{"compound": "Li2SnN2", "space_group": "P-3m1", "method": "DFT-HSE06", "calculated band gap [eV]": 3.24}
{"compound": "Rb2HgPdF6", "space_group": "I4/m", "method": "DFT-r2SCAN", "density [g/cm³]": 5.72, "energy above competing phases [meV/atom]": 16, "cohesive energy [eV/atom]": 3.28}